r2SCAN gives a regular C-C bond with an added Cl atom near the SiO₂/polar-face 4H-SiC interface (model 4) (1.1 Å into the 4H-SiC from interface 1, the Si face, (0001), of 4H-SiC against SiO2) (remark: one site in one model; a metastable level in HSE06; the passivant doesn't stay bonded at the defect; the defect moves or rebonds away from this site; its depth differs with its charge; the same calculation in HSE06 missed its lab check) a Fermi level above the 4H-SiC VBM at which charge states 0 and -1 have equal formation energy of 0.84 eV.